DFT results

Formula	Case	Theory	Remark	Isotropic ²⁷Al hyperfine coupling a [MHz]	Axial ²⁷Al hyperfine coupling b (A∥ = a + 2b) [MHz]
theta-aluminum(III) oxide	Al-site vacancy (VAl), charge -2, spin 1/2, on the Al site with 4 O at a mean 1.77 Å, about Cs symmetry, nucleus: Al with 6 O at 1.85 to 2.02 Å, 1.9 Å from the atom with the most spin, mean of 2 alike	r2SCAN on HSE06 geometries	the isotropic part lacks core polarization	-24.6	1.02